We ran r²SCAN+SOC on the (010) surface of CoAsS (Pmn21) (13.6 Å film) (remark: doubtful: it includes the strain energy of another functional's geometry) and found that its surface energy is 1.87 J/m2.
We ran SG4 on a (10-10)-oriented surface of In4PAs3 (R-3m, rhombohedral) (slab thickness = 3.4 Å) (remark: doubtful: it includes the strain energy of another functional's geometry) and found that its surface energy is 0.61 J/m2.
When a (100)-oriented surface of RbNa2SbO4 (I-42m, tetragonal) (slab thickness = 8.9 Å) is calculated with MACE-MPA-0 (machine-learned potential), the surface energy is 0.51 J/m2.
We ran PBEsol on the (11-20) surface of VGaO2 (R-3m) (8.3 Å film) and found that its surface energy is 0.98 J/m2.
When a (11-20)-oriented surface of MgZn2O3 (P-3m1, trigonal) (slab thickness = 7.5 Å) is calculated with rigid-ion Morse (force field), the surface energy is 1.96 J/m2.
When a (101)-oriented surface of Ni3CuAl2 (P4/mmm, tetragonal) (slab thickness = 8.2 Å) is calculated with HISS (remark: doubtful: it includes the strain energy of another functional's geometry), the surface energy is 2.28 J/m2.
We ran SOGGA on a (11-20)-oriented surface of CaSn2Te3 (P-3m1, trigonal) (slab thickness = 4.5 Å) (remark: doubtful: it includes the strain energy of another functional's geometry) and found that its surface energy is 0.32 J/m2.
We ran PET-OMAD-S (machine-learned potential) on the (10-10) surface of Hf6ZrTi2 (P6/mmm) (12.6 Å film) and found that its surface energy is 2.02 J/m2.
We ran HSE06 on a (010)-oriented surface of Mg2CdHgSe4 (Cm, monoclinic) (slab thickness = 10.7 Å) and found that its surface energy is 0.36 J/m2.
We ran vdW-DF-cx on the (010) surface of TlF3 (Pnma) (10.6 Å film) (remark: doubtful: it includes the strain energy of another functional's geometry) and found that its surface energy is 0.43 J/m2.
We ran r²SCAN+rVV10 on a (100)-oriented surface of plumbous oxide (P2_12_12_1, orthorhombic) (slab thickness = 7.9 Å) and found that its surface energy is 0.52 J/m2.
We ran PBEsol on a (001)-oriented surface of NaMoF6 (Fm-3m, cubic) (slab thickness = 8.4 Å) and found that its surface energy is 0.07 J/m2.
When a (100)-oriented surface of RbLiBr2 (Immm, orthorhombic) (slab thickness = 8.5 Å) is calculated with PBEsol, the surface energy is 0.23 J/m2.
We ran r²SCAN+SOC on the (110) surface of Pd5Au4Bi (P4/mmm) (7.1 Å film) (remark: doubtful: it includes the strain energy of another functional's geometry) and found that its surface energy is 1.01 J/m2.
When the (10-10) surface of MgYPd (P-62m) (12.8 Å film) is calculated with HSE06 (remark: doubtful: it includes the strain energy of another functional's geometry), the surface energy is 1.17 J/m2.
When a (10-10)-oriented surface of MgPd3Cu2 (P-3m1, trigonal) (slab thickness = 11.1 Å) is calculated with PET-MAD-S 1.6 (machine-learned potential), the surface energy is 1.71 J/m2.
When a (001)-oriented surface of Ti2Ta2C3 (C2/m, monoclinic) (slab thickness = 10.4 Å) is calculated with rMS-RPBEl (remark: doubtful: it includes the strain energy of another functional's geometry), the surface energy is 2.26 J/m2.
We ran MACE-MPA-0 (machine-learned potential) on a (10-11)-oriented surface of Mg2Hf2Pt3 (R-3m, rhombohedral) (slab thickness = 11.7 Å) and found that its surface energy is 1.52 J/m2.
When a (010)-oriented surface of Rb3LaCl6 (C2/m, monoclinic) (slab thickness = 16.0 Å) is calculated with PBEsol, the surface energy is 0.11 J/m2.
When a (001)-oriented surface of CoPd2 (I4/mmm, tetragonal) (slab thickness = 5.5 Å) is calculated with r2SCAN, the surface energy is 1.41 J/m2.
We ran HSE06 on a (010)-oriented surface of Sc2CuGa2 (C2/m, monoclinic) (slab thickness = 8.2 Å) (remark: doubtful: it includes the strain energy of another functional's geometry) and found that its surface energy is 1.65 J/m2.
When a (010)-oriented surface of Y5CS5 (C2/m, monoclinic) (slab thickness = 8.1 Å) is calculated with r²SCAN+SOC, the surface energy is 0.67 J/m2.
We ran HSE06 on a (11-20)-oriented surface of Y4Ag2InGa (R-3m, rhombohedral) (slab thickness = 5.1 Å) (remark: doubtful: it includes the strain energy of another functional's geometry) and found that its surface energy is 1.11 J/m2.
When a (110)-oriented surface of ruthenia (P4_2/mnm, tetragonal) (slab thickness = 9.5 Å) is calculated with r2SCAN, the surface energy is 1.45 J/m2.